Calculated properties

Q: What does r²SCAN give for a Zn atom (bonded to 4 O at 1.89 to 2.06 Å) in low-density non-crystalline InGaZnO4 (mass density 4.75 g/cm³) (defect-free, quenched sample 3) (remark: such values missed their lab check; a learned potential made the glass)?
A: The ⁶⁷Zn quadrupolar coupling constant C_Q is 27.1 MHz and the electric field gradient asymmetry parameter is 0.72.